DFT results

Crystal  Case  Method  Remark  Result
hydroxylated m-ZrO2(-111), bridging OH coverage 4.5 nm⁻²  reaction C4H12NOSi* + H2O → C4H13NOSi + OH* at a full inhibitor layer of bis(dimethylamino)dimethylsilane (bound by SiMe2(NMe2)2 + H* → SiC4H12N* + C2H7N; 2.3 per nm²), 10 Pa gas pressure, 1.33 nm² cell  transition-state theory on rev-vdW-DF2//r2SCAN+rVV10  r2SCAN+rVV10 missed its lab check on layers' densities and losses; a higher saddle may lie on the way  Arrhenius activation energy of the reaction from the adsorbed state (250 °C) 1.32 eV; log10 of the rate constant of the reaction from the adsorbed state in s⁻¹ (250 °C) -0.1; log10 of the reverse rate constant in s⁻¹ (250 °C) 3.1; log10 of the reaction probability per collision (250 °C) -9.1
lone Ar atom on a substrate-free monolayer of hexagonal BN with one vacant N site  the relaxed defect's two sides differ, and one is called the upper  transition-state theory on r2SCAN+rVV10  not checked against measurements; rough, by a factor of ten or more; no tunnelling  log10 of the rate of crossing the barrier through the sheet in s⁻¹ (per opening, from the gas at 1 bar, 25 °C) -138.0; log10 of the prefactor for crossing the barrier through the sheet in s⁻¹ (per opening, from the gas at 1 bar, 25 °C) 5.4; log10 of the rate of crossing the barrier through the sheet in s⁻¹ (per opening, from the gas at 1 bar, 400 °C) -57.9; log10 of the prefactor for crossing the barrier through the sheet in s⁻¹ (per opening, from the gas at 1 bar, 400 °C) 5.6
corundum (Al2O3)  hafnium-for-aluminum substitution (HfAl), charge 0, spin 1/2, about C3 symmetry, nucleus: Al with 6 O at 1.84 to 1.97 Å, 3.62 Å from the atom with the most spin, mean of 3 alike  DD-PBE0 on HSE06 geometries  the isotropic part lacks core polarization  isotropic ²⁷Al hyperfine coupling a 2.01 MHz; axial ²⁷Al hyperfine coupling b (A∥ = a + 2b) 0.31 MHz
a polycrystalline fcc Ag interconnect line with a 0.5 nm nonconducting liner  trench twice as deep as wide, 295 K, diffuse walls, grains as long as the conductor is wide  PBEsol + a Boltzmann-Landauer line model  not checked against measurements; some of the line model's inputs missed their lab checks; the grain boundaries' resistance may not be converged; the grain boundaries' resistance may depend on the cell  resistance per length (8 nm wide trench) 1160 Ω/μm; resistance per length (10 nm wide trench) 584 Ω/μm; resistance per length (15 nm wide trench) 175 Ω/μm; resistance per length (20 nm wide trench) 76.7 Ω/μm; resistance per length (50 nm wide trench) 6.53 Ω/μm